When BaCr on amorphous ZrO2 is calculated with r2SCAN (remark: a learned potential made the glass), the work function of the parted electrode is 2.469 eV and the unrelaxed work of separation is 2.930 J/m².
When the amorphous HfO2–BiMg interface is calculated with r2SCAN (remark: a learned potential made the glass), the work function of the parted electrode is 3.555 eV and the unrelaxed work of separation is 1.777 J/m².
When the amorphous HfO2–Ni3Be interface is calculated with r2SCAN (remark: a learned potential made the glass), the work function of the parted electrode is 4.384 eV and the unrelaxed work of separation is 2.480 J/m².
We ran r2SCAN on the amorphous HfSiO4–crystalline ZrAlC2 interface (remark: a learned potential made the glass) and found that its work function of the parted electrode is 3.910 eV and its unrelaxed work of separation is 2.303 J/m².